compound & case & functional & remark & result \\
\hline
decomposition of surface-bound CH$_{3}$CH$_{2}$I to surface-bound CH$_{3}$CHI and H on Ru(0001) with 5.9 coadsorbed Cl atoms per nm² & 1.02 nm² of surface per periodic cell & harmonic transition-state theory on r2SCAN+rVV10//rev-vdW-DF2 & the same calculation in rev-vdW-DF2 missed its lab check on clean surfaces' barriers; the barrier may be too high, as the path starts above the reactants' lowest state; any barrier to entering the layer is left out & log10 of the reactive sticking coefficient at 300 °C, neglecting site blocking by the layer -0.5 \\
reaction Co(acac)3* → Co(CH3C(O)CHC(CH2)O)(acac)2* + H* on Co/Si-terminated CoSi(100) precovered with 1.3 acac per nm² & 1.56 nm² cell, acac: acetylacetonate & harmonic transition-state theory on optB88-vdW//rev-vdW-DF2 & the same calculation in rev-vdW-DF2 missed its lab check on clean surfaces' barriers; any barrier to entering the layer is left out; may be too fast, as any rise to the separated fragments isn't counted & log10 of the reactive sticking coefficient at 300 °C, neglecting site blocking by the layer -6.1 \\
the reaction Ir(acac)(CO)2* → Ir(acac)(CO)* + CO* on Ir(211) precovered with 5.5 H per nm² & 1.82 nm² cell, acac: acetylacetonate & harmonic transition-state theory on rev-vdW-DF2 & this method missed its lab check on clean surfaces' barriers; may be too fast, as any rise to the separated fragments isn't counted & log10 of the reactive sticking coefficient at 300 °C, neglecting site blocking by the layer 0.0 \\
*CH$_{3}$CH$_{2}$I → *C$_{2}$H$_{5}$ + *I on C$_{6}$H$_{6}$*-precovered Mo(110), 1.7 C$_{6}$H$_{6}$* nm⁻² & 1.75 nm² of surface per periodic cell & harmonic transition-state theory on r2SCAN+rVV10//rev-vdW-DF2 & the same calculation in rev-vdW-DF2 missed its lab check on clean surfaces' barriers; any barrier to entering the layer is left out; further bonds break past the saddle & log10 of the reactive sticking coefficient at 300 °C, neglecting site blocking by the layer 0.0 \\
reaction Rh(MeCp)(chd)* → Rh(chd)* + (MeCp)* on Rh(111) precovered with 1.3 (MeCp) per nm² & 1.57 nm² cell, chd: 1,3-cyclohexadiene & harmonic transition-state theory on rev-vdW-DF2 & this method missed its lab check on clean surfaces' barriers; any barrier to entering the layer is left out; the saddle is mainly another motion than the bond's breaking; may be too fast, as any rise to the separated fragments isn't counted & log10 of the reactive sticking coefficient at 300 °C, neglecting site blocking by the layer -1.3 \\
reaction Mo((CH3)3CN)2(N(CH3)2)2* → Mo((CH3)3CN)2(N(CH3)2)* + N(CH3)2* on Si-terminated tetragonal MoSi2(112) precovered with 4.8 Cl per nm² & 1.65 nm² of surface per periodic cell & harmonic transition-state theory on optB88-vdW//rev-vdW-DF2 & the same calculation in rev-vdW-DF2 missed its lab check on clean surfaces' barriers; the surface itself rearranges; the layer rearranges into a higher form than its reference, and a lower one may exist; any barrier to entering the layer is left out; may be too fast, as any rise to the separated fragments isn't counted & log10 of the reactive sticking coefficient at 300 °C, neglecting site blocking by the layer -6.5 \\
reaction Cu(iPr-amd)* → Cu* + iPr-amd* on Al-terminated θ-CuAl2(001) precovered with 5.5 C2H5 per nm² & 1.83 nm² cell, iPr-amd: N,N'-diisopropylacetamidinate & harmonic transition-state theory on RPBE//rev-vdW-DF2 & the surface itself rearranges; the layer rearranges into a higher form than its reference, and a lower one may exist; may be too fast, as any rise to the separated fragments isn't counted & log10 of the reactive sticking coefficient at 300 °C, neglecting site blocking by the layer -27.2 \\
reaction Ti(C6H6)2* → Ti(C6H6)* + C6H6* on Si-terminated C54-TiSi2(111) precovered with 1.7 C6H6 per nm² & 1.82 nm² of surface per periodic cell & harmonic transition-state theory on optB88-vdW//rev-vdW-DF2 & the same calculation in rev-vdW-DF2 missed its lab check on clean surfaces' barriers; the path may rise further; any barrier to entering the layer is left out; only an estimate, as no saddle converged; may be too fast, as any rise to the separated fragments isn't counted & log10 of the reactive sticking coefficient at 300 °C, neglecting site blocking by the layer 0.0 \\
reaction PtF6* → PtF5* + F* on Si-terminated PtSi(011) (axes b < a < c) precovered with 3.8 CH3 per nm² & 1.58 nm² of surface per periodic cell & harmonic transition-state theory on r2SCAN+rVV10//rev-vdW-DF2 & the same calculation in rev-vdW-DF2 missed its lab check on clean surfaces' barriers; any barrier to entering the layer is left out; no saddle, as the path falls straight to the products; may be too fast, as any rise to the separated fragments isn't counted; further bonds break past the saddle & log10 of the reactive sticking coefficient at 300 °C, neglecting site blocking by the layer 0.0 \\
scission of Si$_{3}$H$_{8}$* into SiH$_{3}$SiH$_{2}$* and SiH$_{3}$* on Si-terminated WSi$_{2}$ (112) in its tetragonal form, precovered with 8.0 Cl atoms per nm² & 1.24 nm² of surface per periodic cell & harmonic transition-state theory on r2SCAN+rVV10//rev-vdW-DF2 & the same calculation in rev-vdW-DF2 missed its lab check on clean surfaces' barriers; the layer has a lower arrangement that the search missed; the surface itself rearranges; counts from the reactant's rearranged layer; the top may be too high, as its layer is in a higher form than the reactant's; may include a further rebuilding of the surface & log10 of the reactive sticking coefficient at 300 °C, neglecting site blocking by the layer -20.8 \\
surface reaction RhF$_{6}$(ads) → RhF$_{5}$(ads) + F(ads) on Al/Rh-terminated RhAl(110) with 15.8 Rh adatoms per nm² & 1.01 nm² of surface per periodic cell & harmonic transition-state theory on r2SCAN+rVV10//rev-vdW-DF2 & the same calculation in rev-vdW-DF2 missed its lab check on clean surfaces' barriers; the surface itself rearranges; may be too fast, as any rise to the separated fragments isn't counted & log₁₀ of the surface reaction probability per collision from the gas phase at 300 °C 0.0 \\
elementary step AlH(CH$_{3}$)$_{2}$* ⟶ AlH(CH$_{3}$)* + CH$_{3}$* on Al$_{3}$Ta(110) (Al termination) precovered with 8.6 CH$_{3}$/nm² & 1.4 nm² of surface per periodic cell & harmonic transition-state theory on rev-vdW-DF2 & this method missed its lab check on clean surfaces' barriers; the layer has a lower arrangement that the search missed; the surface itself rearranges; the layer rearranges into a higher form than its reference, and a lower one may exist; any barrier to entering the layer is left out; only an estimate, as no saddle converged; may be too fast, as any rise to the separated fragments isn't counted; a reactant or product has no intact minimum & log10 of the reactive sticking coefficient at 300 °C, neglecting site blocking by the layer -8.5 \\
HI* → H* + I* on Si-terminated Mo$_{3}$Si(110) with 6.7 I/nm² preadsorbed & 1.35 nm² of surface per periodic cell & harmonic transition-state theory on r2SCAN+rVV10//rev-vdW-DF2 & the same calculation in rev-vdW-DF2 missed its lab check on clean surfaces' barriers; any barrier to entering the layer is left out & log10 of the reactive sticking coefficient at 300 °C, neglecting site blocking by the layer -4.0 \\
reaction AlH3(N(CH3)3)* → AlH3* + N(CH3)3* on Al-terminated RuAl(100) precovered with 2.5 (EtCp) per nm² & 1.61 nm² of surface per periodic cell & harmonic transition-state theory on RPBE//rev-vdW-DF2 & the barrier may be too high, as the path starts above the reactants' lowest state; the layer rearranges into a higher form than its reference, and a lower one may exist; the search may have missed a lower arrangement of the layer; any barrier to entering the layer is left out; only an estimate, as no saddle converged; may be too fast, as any rise to the separated fragments isn't counted & log10 of the reactive sticking coefficient at 300 °C, neglecting site blocking by the layer -11.5 \\